Computed values

| crystal | case | functional | remark | nearest-neighbor distance of Y [Å] |
|---|---|---|---|---|
| yttrium interstitial in amorphous Si<sub>3</sub>N<sub>4</sub> | charge state +3, averaged over the lowest-energy site in each cell | r²SCAN | this method missed its lab check; a learned potential made the glass; the guest binds to a flaw of the glass in some cells | 2.14 |